Q: What does PBEsol give for YBiO4 in P2/c (remark: without LO-TO splitting)?
A: The highest zone-center phonon is 614 cm-1.

Task: estimate the HSE06 result for As₃B₄In₂Sb₃ in P3m1.
Answer: volume 20.3 Å³/atom

Task: estimate the WC result for Au₉HfNb₂ in P3̄m1.
Answer: density of states within about 0.4 eV of the Fermi level 1.403 states/eV per atom

Q: What does r2SCAN give for Al₂CFe₂La₂ in C2/m ((001) in-plane biaxial strain of +1.6%, no out-of-plane cell relaxation)?
A: The lowest optical phonon at the zone centre (negative if imaginary) is 97.17 cm⁻¹.

Task: estimate the r2SCAN result for Pd₄Ru₂Sc₃Zr₃ in I4/mmm (+1.6% (110) biaxial strain).
Answer: strain normal to the (110) plane -1.357 %

Task: estimate the PET-OMAD-S (machine-learned potential) result for AgBi₂RbS₄ in C2.
Answer: formation energy -0.43 eV/atom

Task: estimate the r2SCAN+D3(BJ) result for HfS₈Ti₂Zr in P3m1.
Answer: formation energy -1.71 eV/atom

Task: estimate the r2SCAN result for Al₃CoTi₂ in R3̄m (P = 4 GPa) (remark: without LO-TO splitting).
Answer: highest zone-center phonon 572 cm-1

Task: estimate the LDA result for S₂Se₂Te₂Ti₃ in P3m1.
Answer: density of states within about 0.2 eV of the Fermi level 0.434 states/eV per atom

Q: What does PBEsol give for chalcopyrite-type zinc tin antimonide (-1% uniaxial strain parallel to [110])?
A: The volume is 30.9 Å³/atom.

Q: What does AM05 give for CuHfW in P4/nmm?
A: The formation energy is -0.10 eV/atom.

Task: estimate the HSE06 result for AgCuLaY in P4mm (remark: doubtful: it includes the strain energy of another functional's geometry).
Answer: formation energy -0.25 eV/atom

Q: What does rVV10 give for Al₄Ga₄Se₇Te in P3m1 (+2% uniaxial strain parallel to [112̄0])?
A: The lowest optical phonon at the zone centre (negative if imaginary) is 11.82 cm⁻¹.

Q: What does vdW-DF3-opt1 give for AlCLaN₂O₂ in P3m1?
A: The electron effective mass is 1.27 m_e.

Task: estimate the r2SCAN result for beta-cristobalite-type germanium(IV) oxide in I4̄2d (remark: doubtful: two programs disagree under PBEsol).
Answer: mean distance to the nearest neighbour 1.748 Å, shortest distance from O to its first shell of neighbours 1.748 Å and longest distance from O to its first shell of neighbours 1.748 Å

Task: estimate the r2SCAN+D3(BJ) result for AlGaI₆Sn in R3 (+0.5% uniaxial strain parallel to [11̄00]).
Answer: energy relative to the unstrained cell 0.056 meV/atom and uniaxial stress, positive in tension 0.089 GPa

Q: What does r2SCAN give for IO₆ScSn in P312 (remark: without LO-TO splitting)?
A: The highest zone-center phonon is 649 cm-1.

Task: estimate the r2SCAN result for SiSn in P-6m2 (at 2 GPa).
Answer: calculated smallest direct gap 0.463 eV

Task: estimate the TM result for tantalum(IV) carbide (TaC) in P6̄2m.
Answer: density of states within about 0.4 eV of the Fermi level 0.524 states/eV per atom

Task: estimate the r2SCAN result for sodium bismuth disulfide (NaBiS₂) in I4₁/amd (remark: without LO-TO splitting).
Answer: highest zone-center phonon 231 cm-1

Q: What does r2SCAN give for AsAuGe in R3m (with the lattice vectors of AuSiAs)?
A: The static dielectric constant is 12.6.

Q: What does r2SCAN+rVV10 give for dizinc titanate (Zn₂TiO₄) in P3̄m1?
A: The calculated smallest direct gap is 3.727 eV.
In experiments on Zn2TiO4 (cubic inverse spinel, Fd-3m), the optical gap is 3.44 eV (direct Tauc plot, phase assigned within multiphase powder, diffuse reflectance Tauc plot).

Task: estimate the r2SCAN result for PSc₄Se₃ in Pm3̄m (+1% (111) biaxial strain) (remark: doubtful).
Answer: density of states within about 0.2 eV of the Fermi level 0.488 states/eV per atom

Task: estimate the PBEsol result for Ta2NbWRu2 in Cmmm (-3% uniaxial strain along [001]).
Answer: calculated band gap 0.00 eV